LAK on r2SCAN geometries predicts that a Zn atom (bonded to 3 O; to 4 O without the defect; 1.77 Å from the defect) at an O vacancy (charge 0; the missing O was bonded to 1 Ga and 3 Zn; nearest metals Ga at 1.6 Å, Zn at 1.8 Å, Zn at 1.8 Å, Zn at 3.1 Å and Ga at 3.4 Å) in amorphous InGaZnO$_{4}$ generated with a cooling rate of 3 K/ps (remark: such values missed their lab check; a learned potential made the glass) has a ⁶⁷Zn quadrupolar coupling constant C_Q of 21.5 MHz.